Simulation summary

At the ωB97M(2) with measured sublimation enthalpies level, the deposition of solid Mo from Mo(CO)₆ vapor with release of 6 CO(g) (remark: the same calculation in ωB97M-V missed its lab check) shows an enthalpy of reaction at 298 K of 3.05 eV.
According to ωB97M-V with measured sublimation enthalpies, the reaction Ru(acac)2(CO)2(g) + 6 (CH3)2NNH2(g) → Ru(s) + 6 CH3NCH2(g) + 6 HCN(g) + 6 CO(g) + 13 H2(g) (acac: acetylacetonate) (remark: this method missed its lab check) has an enthalpy of reaction at 298 K of 13.67 eV.
According to CCSD(T) with measured sublimation enthalpies and rev-vdW-DF2's formation energy of the solid, the reaction Ni(CO)₄(g) + 2 SiH₄(g) → NiSi₂(s) + 4 CO(g) + 4 H₂(g) has an enthalpy of reaction at 298 K of 0.23 eV.
At the CCSD(T) with measured sublimation enthalpies level, the reaction Rh(acac)(CO)2(g) + 27/2 H2O2(g) → Rh(s) + 7 CO2(g) + 17 H2O(g) (acac: acetylacetonate) shows an enthalpy of reaction at 298 K of -45.57 eV.
According to ωB97M-V with measured sublimation enthalpies, the reaction Ir(MeCp)(chd)(g) + 63/2 N2O(g) → Ir(s) + 12 CO2(g) + 63/2 N2(g) + 15/2 H2O(g) (chd: 1,3-cyclohexadiene) (remark: this method missed its lab check) has an enthalpy of reaction at 298 K of -97.76 eV.
According to ωB97M-V with measured sublimation enthalpies and rev-vdW-DF2's formation energy of the solid, the reaction 4/3 Al(N(CH3)2)3(g) + 1/2 [RhCl(CO)2]2(g) → RhAl(s) + 1/3 AlCl3(g) + 4 CH3NCH2(g) + 2 CO(g) + 2 H2(g) (remark: this method missed its lab check) has an enthalpy of reaction at 298 K of 3.02 eV.
At the ωB97M(2) with measured sublimation enthalpies and rev-vdW-DF2's formation energy of the solid level, the reaction Sc(N(CH3)2)3(g) + 3/2 [AlI3]2(g) + 3 H2(g) → Al3Sc(s) + 3 HCN(g) + 3 CH4(g) + 9 HI(g) (remark: the same calculation in ωB97M-V missed its lab check) shows an enthalpy of reaction at 298 K of 11.62 eV.